{"compound": "hydroxylated α-cristobalite SiO₂(101) (single silanols, 4.9 OH/nm²)", "system": "band of the bend of OH bonded to Si (mixed with the motion of the slab's own bonds; Si-O stretch of OH bonded to Si; 2 modes per cell) at the reacting site before the step O-H* + RuCp2 → O-Ru(C5H5)* + CpH, lateral cell size 1.6 nm²", "method": "r2SCAN+rVV10", "contrib. of named motion to band [%]": 54}
{"compound": "clean Si(001)-2×1", "system": "band of the umbrella of SiH3 bonded to C (mixed with the antisymmetric deformation of SiH3 bonded to C; one mode per cell) at the reacting site after the step SiH4(g) → SiH3* + H* (at the two atoms of one dimer (bare Si and bare C)), 2.4 nm² cell", "method": "r2SCAN+rVV10", "remark": "the structure has an imaginary mode, so may not be a minimum; the product may have lower forms", "contrib. of named motion to band [%]": 69}